Computed values

crystal	space group	system	theory	remark	result
AuZn3	Pmm2	using the AuAg3 cell parameters	PET-OMAD-S (machine-learned potential)	-	Voigt–Reuss–Hill shear modulus 16.96 GPa; Hill-averaged Young's modulus 45.80 GPa; ν_VRH 0.350; vL (polycrystal) 2.743 km s⁻¹; isotropic aggregate VS 1.317 km s⁻¹; Debye temperature ΘD from the average sound velocity 172.5 K
Pd9InSn2	P4/mmm	-	r²SCAN	-	crystallographic density Dx 11.27 g/cm³; average nearest-neighbor distance 2.819 Å; lattice parameter along the a axis 4.005 Å; c-axis length 12.03 Å; average distance from the In site to its 12 nearest neighbors 2.841 Å
In6AsN5	P31m	-	SevenNet-l3i5 (machine-learned potential)	-	incompressibility 102 GPa
ScBiO4	Cmmm	6 GPa	r²SCAN	-	electron band mass 0.27 m_0
Hf4Ag3AuCu16	P-43m	at 1.5 GPa	r²SCAN	-	lattice parameter along the a axis 6.876 Å; crystallographic density Dx 11.50 g/cm³; average nearest-neighbor distance 2.564 Å; shortest Cu nearest-neighbour distance 2.423 Å; distance from Cu to its farthest first-shell neighbor 2.447 Å; volumetric strain -0.883 %
RaCr2Bi2	I4/mmm	-	r²SCAN	-	calculated energy band gap 0.00 eV
Mo4TaN4	I4/m	-	r²SCAN	-	D(E) averaged from about 0.2 eV below to about 0.2 eV above EF 0.287 states/eV per atom
ordered LaP0.8As0.2	Immm	-	r²SCAN	-	heat of formation -1.84 eV atom⁻¹
Ga4BAs3Sb2	Cm	-	r²SCAN	-	electron band mass 0.20 m_0
BaHSeBr	P63mc	-	N12	doubtful	electron band mass 0.81 m_0
Cd2TaN3	C2/m	+1.6% strain applied along the [100] axis	PBEsol	doubtful	hole effective mass mh* harmonically averaged over directions 0.599 m_0
CoGe2	Cmce	-1% strain applied along the [100] axis	PBEsol	-	D(E) averaged from about 0.4 eV below to about 0.4 eV above EF 0.439 states/eV per atom; strain energy 0.911 meV per atom; uniaxial stress (tension positive) -1.974 GPa